{"formula": "Al2CO", "sg": "R-3m", "case": "+2.25% biaxial strain in the (10-10) plane", "xc": "DFT (r2SCAN)", "remark": "without LO-TO splitting", "highest zone-center phonon frequency [cm⁻¹]": 754}
{"formula": "Mg2SiO4", "sg": "P-3m1, no. 164", "case": "ε_[1-100] = +1.2%, uniaxial", "xc": "DFT (r2SCAN)", "lattice constant a [Å]": 5.985, "lattice constant c [Å]": 4.771, "density [g/cm³]": 3.183, "mean distance to the nearest neighbour [Å]": 1.768, "shortest distance from O to its first shell of neighbours [Å]": 1.615, "longest distance from O to its first shell of neighbours [Å]": 1.655, "experiment": "unstrained Mg2SiO4 (forsterite, Pnma): density = 3.21 g/cm³ (given as specific gravity)"}
{"formula": "Mg2Pb3S4Se", "sg": "R3m, no. 160", "xc": "DFT-PBEsol", "remark": "without LO-TO splitting", "highest zone-center phonon frequency [cm⁻¹]": 336}
{"formula": "PbGe2Si3N8", "sg": "R-3m, no. 166", "xc": "DFT (r2SCAN)", "lowest optical phonon at the zone centre (negative if imaginary) [cm⁻¹]": 123.2, "mean lattice thermal conductivity at 300 K [W/(m K)]": 17.28, "lattice thermal conductivity across the c axis at 300 K [W/(m K)]": 16.20, "lattice thermal conductivity along the c axis at 300 K [W/(m K)]": 19.44, "mean lattice thermal conductivity at 300 K with a single isotope of each element [W/(m K)]": 17.56}
{"formula": "Rb2HfBr6", "sg": "I4/m, no. 87", "xc": "DFT (r2SCAN)", "shear modulus (Hill average) [GPa]": 4.99, "Young's modulus (Hill average) [GPa]": 13.16, "elastic constant C11 [GPa]": 22.95, "elastic constant C12 [GPa]": 5.36, "elastic constant C13 [GPa]": 9.73}
{"formula": "GeSi3", "sg": "P-4m2, no. 115", "case": "ε_[100] = +1.6%, uniaxial", "xc": "DFT-PBEsol", "calculated smallest direct gap [eV]": 0.320}
{"formula": "CuAg2C3N3S3", "sg": "Cm, no. 8", "case": "+3.6% equibiaxial strain in (001)", "xc": "DFT-PBEsol", "volume [Å³ per atom]": 21}
{"formula": "LaPdBi2", "sg": "P4/nmm", "xc": "DFT-PBEsol", "volume [Å³ per atom]": 26}
{"formula": "HfAu2Zn", "sg": "Fm-3m, no. 225", "xc": "DFT (LDA)", "formation energy [eV per atom]": -0.5}
{"formula": "Mg4Cd2TeSe5", "sg": "P1, no. 1", "case": "ε_[001] = +1%, uniaxial", "xc": "MACE-MPA-0 (machine-learned potential)", "volume [Å³ per atom]": 29}
{"formula": "ZrGa2", "sg": "Cmcm", "xc": "hybrid DFT (HSE06)", "calculated band gap [eV]": 0.0}
{"formula": "SiO2", "sg": "I-42d, no. 122", "xc": "DFT (LDA)", "energy relative to the C2221 structure [meV/atom]": -1.45}
{"formula": "Ba2TiCuN", "sg": "P4/mmm, no. 123", "xc": "HSEsol", "density of states within about 0.2 eV of the Fermi level [states/eV per atom]": 0.348}
{"formula": "In3AlP4", "sg": "R3m, no. 160", "xc": "DFT (LDA)", "volume [Å³ per atom]": 24}
{"formula": "Mg3ZnO4", "sg": "P3m1, no. 156", "case": "+0.75% equibiaxial strain in (0001)", "xc": "PET-OMat-S (machine-learned potential)", "mean lattice thermal conductivity at 300 K [W/(m K)]": 36.36, "lattice thermal conductivity across the c axis at 300 K [W/(m K)]": 44.67, "lattice thermal conductivity along the c axis at 300 K [W/(m K)]": 19.75, "mean lattice thermal conductivity at 300 K with a single isotope of each element [W/(m K)]": 39.20}
{"formula": "La3Ag", "sg": "P4/mmm, no. 123", "xc": "DFT-PBEsol", "formation energy [eV per atom]": -0.1}